Calculated properties

Compound & System & Functional & Remark & Result \\
\hline
amorphous SiO2 with 4.1 OH per nm² & reaction O-H* + MoO2Br2 → O-MoO2Br* + HBr at a full inhibitor layer of bis(dimethylamino)dimethylsilane (bound by SiMe2(NMe2)2 + H* → SiC4H12N* + C2H7N; 2.1 per nm²), less one molecule per cell,, 1.45 nm² cell, gas at 10 Pa & transition-state theory on optB88-vdW//r2SCAN+rVV10 & not checked against measurements; a higher saddle may lie on the way; an unconfirmed saddle; one patch of a glass that a learned potential made; the reference layer relaxed to a lower form; the slab has a lower form; with estimated vibrations & E_a(from adsorbed state, 400 °C) in the Arrhenius rate law 0.70 eV; log10 of the rate constant from the adsorbed state in s⁻¹ at 400 °C 7.7; base-10 logarithm of the reverse rate coefficient in s⁻¹ at 400 °C 10.1; base-10 logarithm of the reactive sticking coefficient, 400 °C -4.5 \\
amorphous Si3N4 with 4.3 NH2 and 4.3 NH per nm² & reaction N-H* + SiH2(NEt2)2 → N-SiH2(NEt2)* + HNEt2 (SiH2(NEt2)2 = bis(diethylamino)silane), 2.33 nm² cell, gas at 10 Pa & transition-state theory on HSE06-D3(BJ)//r2SCAN+rVV10 & r2SCAN+rVV10 missed its lab check on sticking probabilities; its edge-sharing tetrahedra may be unusually reactive; one patch of a glass that a learned potential made; the slab has a lower form & E_a(from adsorbed state, 250 °C) in the Arrhenius rate law 1.25 eV; log10 of the rate constant from the adsorbed state in s⁻¹ at 250 °C -0.6; base-10 logarithm of the reverse rate coefficient in s⁻¹ at 250 °C -2.9; base-10 logarithm of the reactive sticking coefficient, 250 °C -10.8 \\
clean (0001) surface of ruthenium & reaction Hf(NMe2)4 → Hf(NMe2)3* + NMe2* (Hf(NMe2)4 = tetrakis(dimethylamido)hafnium) at a full inhibitor layer of 1,2,4-triazole (bound by triazole → C2H3N3*; 3.8 per nm²), less one molecule per cell,, 1.57 nm² cell, gas at 10 Pa & transition-state theory on rev-vdW-DF2//r2SCAN+rVV10 & not checked against measurements; from a constrained structure, not a true saddle; the inhibitors move aside, over an unknown barrier; the rate leaves out the wait in a deeper state, so may be far too fast; the top may be a constrained point on the way into the layer; with estimated vibrations & E_a(from adsorbed state, 250 °C) in the Arrhenius rate law 0.31 eV; log10 of the rate constant from the adsorbed state in s⁻¹ at 250 °C 9.0; base-10 logarithm of the reverse rate coefficient in s⁻¹ at 250 °C 5.3; log10 of the site-normalized forward reaction rate in s⁻¹ at 250 °C, treating the reaction as irreversible 0.7 \\
clean (111) surface of copper & reaction SiH3(NiPr2) → SiH2(NiPr2)* + H* (SiH3(NiPr2) = (diisopropylamino)silane) at a full inhibitor layer of butanethiol (bound by BuSH → C4H9S* + ½ H2; 6.1 per nm²), less one molecule per cell,, 1.48 nm² cell, gas at 10 Pa & transition-state theory on optB88-vdW//r2SCAN+rVV10 & not checked against measurements; with estimated vibrations & E_a(from adsorbed state, 250 °C) in the Arrhenius rate law 2.47 eV; log10 of the rate constant from the adsorbed state in s⁻¹ at 250 °C -11.4; base-10 logarithm of the reverse rate coefficient in s⁻¹ at 250 °C 8.2; base-10 logarithm of the reactive sticking coefficient, 250 °C -23.0 \\